Calculated properties

## C4H10S (P1)
rVV10 results
lattice parameter a: 4.945 Å
lattice parameter b: 5.625 Å
lattice constant c: 9.718 Å
crystal density: 1.111 g/cm³
mean NN distance: 1.134 Å